DFT results

[DD-r2SCAN] zinc-blende BN, V_{N} defect, lowest formation energy configuration for each q (remark: not checked against measurements): defect relaxation volume for q = 0 = -1.2 Å^3, lowest (most negative or least positive) strain derivative of the formation energy among defect orientations, (001) biaxial tension, q = 0 = -30 meV/%, max. slope of formation energy vs. (001) biaxial tensile strain across orientational variants of the defect, charge 0 = 208 meV/%, minimum ∂E_form/∂ε over orientations, uniaxial tension along [110] with lateral relaxation, charge state 0 = -15 meV/%, highest slope of formation energy vs. tensile strain among defect orientations, uniaxial stress along [110], charge 0 = 105 meV/%